Within optB86b-vdW, Pt₃CoLa₂Ge₄ (P4̄m2) (treated as non-magnetic) is found to have a density of states within about 0.4 eV of the Fermi energy of 0.640 states/eV per atom.
Within PET-MAD-S 1.6 (machine-learned potential), B2PAs (I-42d) (+1.6% uniaxial strain along [001], other dimensions held) is found to have a strain-induced change in total energy of 2.846 meV per atom and a σ (uniaxial, tension positive) of 4.517 GPa.
AlLaBi₂O₆ (P4/mmm) was studied in GGA-PBEsol, where its R at 589 nm equals 42.42 %, its refractive index at 589 nm equals 3.818, its imaginary refractive index (589 nm) equals 1.820, its refractive index at 193 nm equals 0.650 and its imaginary refractive index (193 nm) equals 0.716.
Within PET-MAD-S 1.6 (machine-learned potential), CdPbSTe (R3m) is found to have an atomic volume of 27.3 Å³/atom.
CsCl-type ZrCu was studied in GGA-PBEsol, where its E_form equals -0.11 eV/atom.
SnGaZn₂Co₂ (Amm2) was studied in MACE-MPA-0 (machine-learned potential), where its E_form equals -0.13 eV/atom.
Within GGA-PBEsol, SiGe₇ (P4̄m2) (under uniaxial strain of -1.5% in the [001] direction) is found to have a strain-induced change in total energy of 1.506 meV per atom and a σ (uniaxial, tension positive) of -1.390 GPa.
Within TASK, AuCuCs₂Cl₂Br₄ (I4/mmm) is found to have a direction-averaged hole mass mh (harmonic mean) of 0.385 m_e.
CoNb₄ (Ibam) (using the Zr₄Co cell parameters) was studied in r²SCAN, where its average nearest-neighbor distance equals 2.662 angstrom and its average distance from the Nb site to its first coordination shell equals 3.173 angstrom.
MgCo4Ga3 (P4/mmm) was studied in GGA-PBEsol, where its E_form equals -0.27 eV/atom.
Within BLYP, HfV3Ga2C2 (P3m1) (remark: doubtful: it includes the strain energy of another functional's geometry) is found to have an E_form of -0.51 eV/atom.
Within GGA-PBEsol, Ni₄Pt₃Fe (Immm) is found to have a magnetization M of 0.86 μB/atom.
Al₂CuCo₃ (P3m1) (P = 4.5 GPa) was studied in DFT-LDA, where its magnetization M equals 0.25 μB/atom.
Fe₂MnSiGe (Pmma) was studied in HSE (remark: doubtful: it includes the strain energy of another functional's geometry), where its E − E(P2/m ordering) equals 8.948 meV per atom.
Al₂NiCuRh₂ (Cmcm) was studied in r²SCAN, where its E_form equals -0.30 eV/atom.
Within LDA (VWN), In₃Co₄Mg (P4/mmm) is found to have a density of states within about 0.2 eV of the Fermi energy of 0.496 states/eV per atom.